With DD-PBE0 on HSE06 geometries, we obtain for interstitial oxygen adjacent to silicon replacing zirconium in baddeleyite (zirconia) (charge +1, spin 1/2, about C1 symmetry, nucleus: O with 4 Zr at 2.13 to 2.27 Å, 3.62 Å from the atom with the most spin) an isotropic hyperfine interaction with the oxygen-17 nucleus of -4.31 MHz, a ¹⁷O dipolar hyperfine coupling T (A∥ = a$_{iso}$ + 2T) of -3.11 MHz, a C$_Q$(¹⁷O) of -0.77 MHz and a spin-up minus spin-down electron count in the atom's Voronoi cell of 0.017 electrons.
Calculations on an aluminum monovacancy adjacent to hafnium replacing aluminum in theta-alumina [C2/m] (charge +1, spin 3/2, on the Al site with 4 O at a mean 1.77 Å and the Al site with 4 O at a mean 1.77 Å, about Cs symmetry, nucleus: O with 2 Al at 1.80 to 1.89 Å, with the most spin, mean of 2 alike) with PBEsol on HSE06 geometries (remark: the ground state is unsure) yield an isotropic hyperfine interaction with the oxygen-17 nucleus of -10.2 MHz, a ¹⁷O dipolar hyperfine coupling T (A∥ = a$_{iso}$ + 2T) of -33.8 MHz, a C$_Q$(¹⁷O) of -10.7 MHz and a spin-up minus spin-down electron count in the atom's Voronoi cell of 0.670 electrons.
Calculations on an oxygen monovacancy adjacent to calcium replacing hafnium in monoclinic hafnium oxide [P2$_1$/c] (charge +1, spin 1/2, on the O site with 3 Hf at a mean 2.08 Å, about C1 symmetry, nucleus: O with 3 Hf at 2.02 to 2.15 Å, 2.93 Å from the atom with the most spin) with DD-PBE0 on HSE06 geometries (remark: this charge is never the stable one) yield an isotropic hyperfine interaction with the oxygen-17 nucleus of -3.34 MHz, a ¹⁷O dipolar hyperfine coupling T (A∥ = a$_{iso}$ + 2T) of -4.42 MHz, a C$_Q$(¹⁷O) of -0.94 MHz and a spin-up minus spin-down electron count in the atom's Voronoi cell of 0.024 electrons.
Calculations on an oxygen monovacancy adjacent to lanthanum replacing hafnium in HZO [Pc] (polar orthorhombic phase, Hf and Zr in alternate (001) planes, charge -2, spin 1/2, on the O site with 2 Hf and 1 Zr at a mean 2.11 Å, about C1 symmetry, nucleus: O with 2 Hf at 2.06 to 2.16 Å and 1 Zr at 2.12 Å, 4.78 Å from the atom with the most spin) with hybrid DFT (HSE06) yield an isotropic hyperfine interaction with the oxygen-17 nucleus of -7.93 MHz, a ¹⁷O dipolar hyperfine coupling T (A∥ = a$_{iso}$ + 2T) of -2.04 MHz, a C$_Q$(¹⁷O) of 1.20 MHz, a quadrupolar asymmetry parameter η$_Q$ of 0.63, a spin-up minus spin-down electron count in the atom's Voronoi cell of 0.024 electrons and a PAW-sphere s spin population of the atom of 0.001 electrons.